| Crystal | Case | Functional | Remark | Result |
|---|---|---|---|---|
| bond-breaking step MoO2Br2* → MoO2Br* + bromine adatom on molybdenum (110) with a preadsorbed NH density of 7.1 nm⁻² | 1.12 nm² of surface per periodic cell | rev-vdW-DF2 | the layer has a lower arrangement that the search missed; the layer rearranges into a higher form than its reference, and a lower one may exist; the search may have missed a lower arrangement of the layer | TS Mo···Br distance (bond cleavage) 3.15 Å; absolute value of the transition-state imaginary frequency, frozen slab 49 cm^-1; q_Bader(ads) at the TS -2.45 e; ZPE correction to E_a,fwd -0.01 eV |
| Br loss from adsorbed Mo(NH3)Br to give Mo(NH3)* and Br* on β-Mo2N(001) with Mo/N termination | - | rev-vdW-DF2 | - | TS Mo···Br distance (bond cleavage) 3.26 Å; absolute value of the transition-state imaginary frequency, frozen slab 38 cm^-1; q_Bader(ads) at the TS -0.26 e; ZPE correction to E_a,fwd -0.01 eV |
| MoO2Br2* + Si* -> MoO2Br* + SiBr* step on the Si-terminated Mo3Si(110) slab | - | rev-vdW-DF2 | the saddle has no imaginary mode on a rigid slab; the barrier may be too low, as DFT didn't follow the whole path | TS Mo···Br distance (bond cleavage) 4.40 Å; Br···Si distance in the TS geometry (bond making) 2.31 Å; q_Bader(ads) at the TS -2.48 e; ZPE correction to E_a,fwd -0.01 eV |
| loss of one Br atom from adsorbed MoBr4 to the surface, forming MoBr3* and Br*, on Si-terminated MoSi2(112) in the tetragonal phase | - | rev-vdW-DF2 | it probably has a faster way to split | TS Mo···Br distance (bond cleavage) 3.20 Å; absolute value of the transition-state imaginary frequency, frozen slab 44 cm^-1; q_Bader(ads) at the TS -1.16 e; ZPE correction to E_a,fwd -0.01 eV |